Calculated properties

tetragonal niobium-germanium (space group P42/n) | r2SCAN | ρ 8.34 g/cm³ | signed distance to the hull of all other phases (positive above) 7 meV/atom | E_coh per atom 6.17 eV atom⁻¹ | density of states at the Fermi level 0.60 per eV per atom [measured: Nb3Ge (β-W type, Pm-3n): density 8.47 g/cm³ (X-ray density)]
tetragonal Ru2GdSi2 (space group I4/mmm) | r2SCAN | ρ 8.25 g/cm³ | signed distance to the hull of all other phases (positive above) -163 meV/atom | E_coh per atom 6.13 eV atom⁻¹ | density of states at the Fermi level 0.46 per eV per atom
orthorhombic RhW (space group Pnma) | r2SCAN | ρ 16.23 g/cm³ | signed distance to the hull of all other phases (positive above) 142 meV/atom | E_coh per atom 6.76 eV atom⁻¹ | density of states at the Fermi level 0.70 per eV per atom
Ta6Os (space group I4/mmm) | r2SCAN | ρ 17.44 g/cm³ | E_coh per atom 8.16 eV atom⁻¹ | density of states at the Fermi level 0.795 per eV per atom
rhombohedral Hg3Y2Na2 (space group R-3m) | r²SCAN+rVV10 | ρ 7.84 g/cm³ | signed distance to the hull of all other phases (positive above) 112 meV/atom | E_coh per atom 2.20 eV atom⁻¹ | density of states at the Fermi level 0.61 per eV per atom
monoclinic In20Zn11MgLi4Te8Se36 (space group C2) | r²SCAN+rVV10 | ρ 5.17 g/cm³ | signed distance to the hull of all other phases (positive above) 48 meV/atom | E_coh per atom 3.17 eV atom⁻¹
monoclinic Ti2PtSr3O9 (space group C2/m) | r2SCAN | ρ 6.42 g/cm³ | signed distance to the hull of all other phases (positive above) -3 meV/atom | E_coh per atom 5.95 eV atom⁻¹
orthorhombic Co2Fe3Ge3 (space group Cmcm) | r2SCAN | ρ 8.42 g/cm³ | signed distance to the hull of all other phases (positive above) 167 meV/atom | E_coh per atom 4.35 eV atom⁻¹ | density of states at the Fermi level 0.47 per eV per atom
cubic LiCs2PO4 (space group F-43m) | r2SCAN | ρ 4.62 g/cm³ | signed distance to the hull of all other phases (positive above) 29 meV/atom | E_coh per atom 4.63 eV atom⁻¹
cubic RhMgSb (space group F-43m) | r²SCAN+rVV10 | ρ 7.00 g/cm³ | signed distance to the hull of all other phases (positive above) 41 meV/atom | E_coh per atom 4.03 eV atom⁻¹ | density of states at the Fermi level 0.55 per eV per atom
Mg5Sc2O8 (space group Immm) | r2SCAN | ρ 3.60 g/cm³ | signed distance to the hull of all other phases (positive above) 124 meV/atom | E_coh per atom 5.77 eV atom⁻¹
BiRuO5 (space group P1) | r²SCAN+rVV10 | ρ 5.87 g/cm³ | signed distance to the hull of all other phases (positive above) 158 meV/atom | E_coh per atom 4.28 eV atom⁻¹
orthorhombic Cr7C5 (space group Pnma) | PBEsol | ρ 6.93 g/cm³ | signed distance to the hull of all other phases (positive above) 37 meV/atom | density of states at the Fermi level 0.81 per eV per atom
tetragonal PdRu (space group P4/nmm) | r2SCAN | ρ 12.10 g/cm³ | signed distance to the hull of all other phases (positive above) 79 meV/atom | E_coh per atom 5.12 eV atom⁻¹ | density of states at the Fermi level 1.00 per eV per atom
Sr4ThO2(O2)4 (space group I4/m) | r2SCAN | ρ 5.82 g/cm³ | signed distance to the hull of all other phases (positive above) 176 meV/atom | E_coh per atom 5.11 eV atom⁻¹
rhombohedral Cd2BaLi6O6 (space group R-3) | PBEsol | ρ 4.97 g/cm³ | signed distance to the hull of all other phases (positive above) 75 meV/atom
hexagonal VTiSi (space group P-62m) | PBEsol | ρ 4.98 g/cm³ | signed distance to the hull of all other phases (positive above) 79 meV/atom | density of states at the Fermi level 1.06 per eV per atom
orthorhombic Mg2Y2O5 (space group Pnnm) | r²SCAN+U | ρ 4.31 g/cm³
rhombohedral boron monoselenide (space group R-3m) | vdW-DF-cx | ρ 4.63 g/cm³ | signed distance to the hull of all other phases (positive above) 13 meV/atom
Ba2CBi (space group P1) | r²SCAN+rVV10 | ρ 5.99 g/cm³ | E_coh per atom 4.45 eV atom⁻¹
ferberite (iron tungstate) | r2SCAN | ρ 7.65 g/cm³ | signed distance to the hull of all other phases (positive above) -8 meV/atom | E_coh per atom 6.05 eV atom⁻¹ [measured: density 7.5 g/cm³]
trigonal KC6Sb3 (space group P-3m1) | r2SCAN | ρ 4.24 g/cm³ | signed distance to the hull of all other phases (positive above) 67 meV/atom | density of states at the Fermi level 0.40 per eV per atom
monoclinic Ti9Na2N12 (space group C2/m) | PBEsol | ρ 4.36 g/cm³ | signed distance to the hull of all other phases (positive above) 54 meV/atom | density of states at the Fermi level 0.25 per eV per atom
orthorhombic CdMg4TeSe4 (space group Imm2) | r²SCAN+rVV10 | ρ 3.91 g/cm³ | signed distance to the hull of all other phases (positive above) 52 meV/atom | E_coh per atom 3.42 eV atom⁻¹